r²SCAN+D3(BJ) predicts that monoclinic Zr4CN3 (C2/m) (remark: doubtful: it includes the strain energy of another functional's geometry) has a formation energy per atom of -1.71 eV atom⁻¹. r²SCAN gives Sc3InAlN5 (Imm2) a unit cell dimension a of 3.140 Å, a cell length b of 4.501 Å, a c of 15.76 Å, a crystal density of 5.173 g cm⁻³, a mean nearest-neighbor separation of 2.182 Å and a shortest interatomic distance of 2.081 Å. MACE-MPA-0 (machine-learned potential) gives a neutral C monovacancy (V_C) (next to 5 Ta and 1 Zr) in monoclinic ZrTa4C5 (C2/m) (30-atom cell, chemical potentials of the pure elements) an E_f of 0.65 eV. DFT-LDA gives Pb incorporated on the Ir sublattice (Pb_Ir) in cubic Mn3IrN (Pm-3m) (with 25% lead) (remark: doubtful) a N(E) within ~0.4 eV of E_F of 1.134 states/eV per atom.